With r²SCAN, we obtain for Ag4Zn2Al5 (space group C2/m) a real part of the dielectric constant at a wavelength of 633 nm of -10 and an imaginary part of the relative permittivity at 633 nm of 38.
With r²SCAN, we obtain for Sn4Pd3MgCa2 (space group P-4m2) a real part of the dielectric constant at a wavelength of 633 nm of -9.8 and an imaginary part of the relative permittivity at 633 nm of 7.9.
Calculations on AuScY2O (space group P4/mmm) with r²SCAN yield a real part of the dielectric constant at a wavelength of 633 nm of 2.8 and an imaginary part of the relative permittivity at 633 nm of 17.
With r²SCAN, we obtain for Sr3Pt7B2 (space group R-3m) a real part of the dielectric constant at a wavelength of 633 nm of -7.2 and an imaginary part of the relative permittivity at 633 nm of 16.
With r²SCAN, we obtain for WScSi (space group Pnma) a real part of the dielectric constant at a wavelength of 633 nm of 8.3 and an imaginary part of the relative permittivity at 633 nm of 19.
Calculations on Y6PSe3S2 (space group C2/m) with r²SCAN yield a real part of the dielectric constant at a wavelength of 633 nm of -4.9 and an imaginary part of the relative permittivity at 633 nm of 4.2.
With r²SCAN, we obtain for Sn2MnSc6 (space group P-62m) a real part of the dielectric constant at a wavelength of 633 nm of 3.3 and an imaginary part of the relative permittivity at 633 nm of 13.
With r²SCAN, we obtain for La2Ni4PdSi3 (space group P-4m2) a real part of the dielectric constant at a wavelength of 633 nm of -4.3 and an imaginary part of the relative permittivity at 633 nm of 18.
Calculations on PdCoZr4 (space group P4/mcc) with r²SCAN yield a real part of the dielectric constant at a wavelength of 633 nm of -7.3 and an imaginary part of the relative permittivity at 633 nm of 22.
With r²SCAN, we obtain for Zn2Cu3 (space group Fdd2) a real part of the dielectric constant at a wavelength of 633 nm of -12 and an imaginary part of the relative permittivity at 633 nm of 15.
With r²SCAN, we obtain for Au2MgSr (space group R-3m) a real part of the dielectric constant at a wavelength of 633 nm of -9.1 and an imaginary part of the relative permittivity at 633 nm of 9.4.
With r2SCAN+rVV10, we obtain for InPdCa2 (space group R3m) a real part of the dielectric constant at a wavelength of 633 nm of -4.5 and an imaginary part of the relative permittivity at 633 nm of 8.2.
Calculations on CoYbGe2 (space group Cmcm) with r²SCAN yield a real part of the dielectric constant at a wavelength of 633 nm of -2.1 and an imaginary part of the relative permittivity at 633 nm of 11.
Calculations on Sc3Hf3TiN8 (space group R-3m) with r²SCAN yield a real part of the dielectric constant at a wavelength of 633 nm of 6.0 and an imaginary part of the relative permittivity at 633 nm of 0.72.
With r²SCAN, we obtain for CaPtAl4Ge2 (space group R-3m) a real part of the dielectric constant at a wavelength of 633 nm of 5.5 and an imaginary part of the relative permittivity at 633 nm of 13.
With r²SCAN, we obtain for Pt2ZrScSr (space group I-4m2) a real part of the dielectric constant at a wavelength of 633 nm of 5.5 and an imaginary part of the relative permittivity at 633 nm of 15.
Calculations on GaLaGe2 (space group P-3m1) with r²SCAN yield a real part of the dielectric constant at a wavelength of 633 nm of -0.11 and an imaginary part of the relative permittivity at 633 nm of 18.
With r²SCAN, we obtain for CaNiZnSi2 (space group I-4m2) a real part of the dielectric constant at a wavelength of 633 nm of 6.3 and an imaginary part of the relative permittivity at 633 nm of 9.0.
Calculations on GaCuPtTi (space group F-43m) with r²SCAN yield a real part of the dielectric constant at a wavelength of 633 nm of 5.7 and an imaginary part of the relative permittivity at 633 nm of 19.
Calculations on BaCaZn2 (space group Amm2) with r²SCAN yield a real part of the dielectric constant at a wavelength of 633 nm of -6.2 and an imaginary part of the relative permittivity at 633 nm of 8.9.
Calculations on Sc6Ni2Cu (space group Immm) with r²SCAN yield a real part of the dielectric constant at a wavelength of 633 nm of -2.7 and an imaginary part of the relative permittivity at 633 nm of 18.
With r²SCAN, we obtain for PdCa2Si (space group P21/m) a real part of the dielectric constant at a wavelength of 633 nm of -0.67 and an imaginary part of the relative permittivity at 633 nm of 13.
Calculations on Y5MgRh6 (space group Immm) with r²SCAN yield a real part of the dielectric constant at a wavelength of 633 nm of -5.2 and an imaginary part of the relative permittivity at 633 nm of 11.
With r²SCAN, we obtain for CaRhZnGa2 (space group I-4m2) a real part of the dielectric constant at a wavelength of 633 nm of -6.7 and an imaginary part of the relative permittivity at 633 nm of 10.
Calculations on MoRh2Pt (space group Ama2) with r²SCAN yield a real part of the dielectric constant at a wavelength of 633 nm of 7.5 and an imaginary part of the relative permittivity at 633 nm of 50.
Calculations on Pt3Pd6CaSr2 (space group R-3m) with r²SCAN yield a real part of the dielectric constant at a wavelength of 633 nm of -6.0 and an imaginary part of the relative permittivity at 633 nm of 20.
Calculations on AlZn3Sc4 (space group R-3m) with r²SCAN yield a real part of the dielectric constant at a wavelength of 633 nm of 0.18 and an imaginary part of the relative permittivity at 633 nm of 22.
With r²SCAN, we obtain for Ga2RuHf6 (space group P-62m) a real part of the dielectric constant at a wavelength of 633 nm of 2.1 and an imaginary part of the relative permittivity at 633 nm of 16.
Calculations on Pb2Zr6O (space group P4/mnc) with r²SCAN yield a real part of the dielectric constant at a wavelength of 633 nm of 0.38 and an imaginary part of the relative permittivity at 633 nm of 16.
Calculations on PdY4PSe2 (space group P2/m) with r²SCAN yield a real part of the dielectric constant at a wavelength of 633 nm of 3.7 and an imaginary part of the relative permittivity at 633 nm of 3.5.
With r²SCAN, we obtain for Sc6RuSn2 (space group P-62m) a real part of the dielectric constant at a wavelength of 633 nm of 5.4 and an imaginary part of the relative permittivity at 633 nm of 14.
Calculations on BiAlGa (space group P21/m) with r²SCAN yield a real part of the dielectric constant at a wavelength of 633 nm of -22 and an imaginary part of the relative permittivity at 633 nm of 26.